| compound | functional | electron effective mass m* [m₀] |
|---|---|---|
| rock-salt AlN | DFT-PBE | 0.41 |